Simulation summary

| formula | system | method | remark | result |
|---|---|---|---|---|
| H as an interstitial at the interface of NiSi0.5Ge0.5(10-1) on Si0.5Ge0.5(111) | 1.88×10¹⁴ per cm² | r²SCAN | an idealized interface; this method failed its lab check | dopant energy at the interface relative to that in bulk Si0.5Ge0.5 -1.54 eV; dopant energy at the interface relative to that in bulk NiSi0.5Ge0.5 -0.71 eV; partitioning energy (bulk NiSi0.5Ge0.5 minus bulk Si0.5Ge0.5) -0.83 eV |
| TiN(001)/corundum-structured Al2O3(01−12) | - | r2SCAN+rVV10 | this method failed a lab check: a work of adhesion's change between two substrates | work of separation W_sep 0.95 J/m2; Wad (capped at 2γ_metal) 0.95 J/m2; contact angle (CA) 118 deg |
| a-Y0.9Be0.1O1.45/GaN stack | - | r2SCAN with hybrid band edges | a learned potential made the glass | VBO (barrier for holes) 1.291 eV |
| junction between KNb0.5Ta0.5O3 and LaScO3, pseudomorphic on KNb0.75Sb0.25O3(001) | - | a dielectric-dependent hybrid with spin–orbit coupling | - | valence band offset of KNb0.5Ta0.5O3 with respect to LaScO3 -0.036 eV; calculated bandgap of KNb0.5Ta0.5O3 3.301 eV; calculated bandgap of LaScO3 6.201 eV |
| vertical WTeSe/PbFI heterostructure of monolayers | - | HSE06 with r2SCAN's spin-orbit shift | - | calculated bandgap of PbFI 2.774 eV; calculated bandgap of WTeSe 1.493 eV |
| NiAs/InAlP2(001) Schottky contact | - | r2SCAN with HSE06 band edges | this method failed a lab check: a barrier's change between two contacts on one III–V crystal; this method failed a lab check: a barrier's change between two nitrides or other such compounds on Si or Ge | φBn 1.13 eV; φBp 1.11 eV |
| Fd-3m ZnAl2O4(100) on P42/nmc HfO2(001) | - | r2SCAN+rVV10 with HSE06 band edges | - | valence band offset of ZnAl2O4 with respect to HfO2 -0.20 eV; conduction band offset of ZnAl2O4 with respect to HfO2 -0.46 eV |
| crystalline W3Cr on amorphous ZrO2 with 4.5 O/nm² between them | - | r²SCAN | a learned potential made the glass; this method failed its lab check | WF_eff 4.110 eV |